At the r²SCAN+D3(BJ) level, PtV2S6 (C2/m) shows a lattice constant a of 11.69 Å, a unit-cell parameter b of 3.069 Å, a unit-cell parameter c of 9.628 Å, a crystallographic density Dx of 5.197 g/cc, a ⟨dNN⟩ of 2.342 Å and a conventional unit-cell parameter β of 115.2 °.
According to r2SCAN, Y2BiO2 (Fmmm) has a lattice constant a of 5.470 Å, a unit-cell parameter b of 5.472 Å, a unit-cell parameter c of 13.48 Å, a crystallographic density Dx of 6.893 g/cc, a ⟨dNN⟩ of 2.491 Å and a mean bond length at the Bi site for 20-fold coordination of 3.750 Å.
According to HSE06, the (11-20) surface plane of Mn3Fe2Co2 (R3m) (4.8 Å thick film) has a net spin moment of 3.05 μ_B/atom.
According to r²SCAN+SOC, Y3IrPd2Al3 (P31m) has a DOS near EF (about ±0.4 eV) of 0.644 states/eV per atom.
At the HSE06 level, La4Ti3O12 (R-3) shows a formation energy per atom of -3.55 eV/atom.
At the PBEsol+DMFT level, GdCoSi3 (Fmm2) shows a largest local d moment surviving at long times in the paramagnet of 0.062 Bohr magnetons, an instantaneous d-shell moment (maximum over sites) of 1.311 Bohr magnetons and an effective mass enhancement of 1.073.
At the SCAN level, a neutral Rh-site vacancy in Mg2ZrRh (F-43m) (32-atom cell, chemical potentials of the pure elements) (remark: doubtful: it includes the strain energy of another functional's geometry) shows a defect formation enthalpy ΔHf of 3.47 eV.
According to PBEsol, Ag substituting for Pd (site 3 of 3) in Pd5Zn6 (C2/m) (1 in 15) has a substitutional energy of 1.06 eV.